Computed values

| crystal | space group | system | theory | remark | result |
|---|---|---|---|---|---|
| tetragonal MgBeGe2P4 | I-4, tetragonal | - | DFT (PBEsol) | doubtful | static k value 13 |
| tetragonal ordered ZnS0.5Se0.5 | P-4m2, tetragonal | +2.4% biaxial strain in (001), no Poisson relaxation | DFT (r2SCAN) | - | theoretical smallest direct gap 2.004 eV |